Computed values

Nb6MoMn (space group Cmmm) was studied in PBEsol, where its calculated band gap equals 0.00 eV.

Within r2SCAN, V4C2PS (space group P-6m2) is found to have a density of states within about 0.2 eV of the Fermi level of 0.544 states/eV per atom, a shear modulus (Hill average) of 139.9 GPa, a Young's modulus (Hill average) of 346.9 GPa, an elastic constant C11 of 380.7 GPa, an elastic constant C12 of 112.5 GPa and an elastic constant C13 of 159.1 GPa.

Within r2SCAN, La5B2N4O2 (space group P-1) is found to have a lattice constant a of 3.651 Å, a lattice constant b of 6.510 Å and a lattice constant c of 9.044 Å.

Within PBEsol, TiHf5Zr3 (space group P-62m) is found to have a volume of 21.0 Å³ per atom.

The (100) surface of Rb2AsOF5 (space group I4mm) (11.8 Å film) was studied in PBEsol, where its ionization potential equals 6.30 eV.

Within r2SCAN, the B2 LuCd(110) surface (film thickness 7.7 Å) is found to have a density of states within about 0.2 eV of the Fermi level of 0.867 states/eV per atom.

A cadmium substitutional on magnesium (CdMg) in MgAl2O4 (space group Cmcm) (1 out of 6) was studied in HSE06 (remark: doubtful), where its substitution energy equals 4.26 eV.

the Ni2CuAl5(11-20) surface (space group R3m) (film thickness 6.9 Å) was studied in HSE03, where its calculated band gap equals 0.00 eV.